Simulation summary

[HSE06 on r2SCAN geometries] InGaZnO4 in the amorphous state, Ga atom (bonded to 4 O; 3.51 Å from the defect) at an O vacancy (charge +2; the missing O was bonded to 2 In and 1 Zn; nearest metals In at 1.9 Å, In at 2.3 Å, Zn at 2.4 Å, Ga at 3.4 Å and Ga at 3.5 Å) (remark: such values missed their lab check; a learned potential made the glass; includes a lasting rearrangement of the glass; the sign means little, as η is near 1): quadrupole coupling C_Q of ⁷¹Ga = -13.7 MHz
[LAK on r2SCAN geometries] amorphous Ga2O3, Ga atom (bonded to 5 O; 4.00 Å from the defect) at interstitial H (charge -1; as H on metal; nearest metals Ga at 1.6 Å, Ga at 2.5 Å, Ga at 2.6 Å, Ga at 2.8 Å and Ga at 3.7 Å) (remark: such values missed their lab check; a learned potential made the glass; usually not the lowest form at this charge; includes a lasting rearrangement of the glass): quadrupole coupling C_Q of ⁷¹Ga = 18.4 MHz
[DFT (r2SCAN)] amorphous indium gallium zinc oxide with an atomic ratio of In:Ga:Zn = 1:3:2, Ga atom (bonded to 4 O; 2.11 Å from the defect) at an O vacancy holding one H (charge +1; as H on metal; the missing O was bonded to 2 Ga and 1 Zn; nearest metals Ga at 1.7 Å, Zn at 1.9 Å, Ga at 2.1 Å, Ga at 2.9 Å and In at 3.5 Å) (remark: such values missed their lab check; a learned potential made the glass): quadrupole coupling C_Q of ⁷¹Ga = 24.2 MHz, field-gradient asymmetry η = 0.62
[r2SCAN with semicore states] amorphous indium gallium zinc oxide with an atomic ratio of In:Ga:Zn = 1:2:1, Ga atom (bonded to 5 O at 1.82 to 2.14 Å), defect-free, quenched sample 3 (remark: such values missed their lab check; a learned potential made the glass): quadrupole coupling C_Q of ⁷¹Ga = -28.1 MHz
[LAK on r2SCAN geometries] amorphous Ga-Zn-O with Ga:Zn = 5:1, Ga atom (bonded to 5 O; 3.21 Å from the defect) at an O vacancy (charge 0; the missing O was bonded to 3 Ga; nearest metals Ga at 1.4 Å, Ga at 1.5 Å, Ga at 2.1 Å, Ga at 3.2 Å and Ga at 3.3 Å) (remark: such values missed their lab check; a learned potential made the glass): quadrupole coupling C_Q of ⁷¹Ga = 21.6 MHz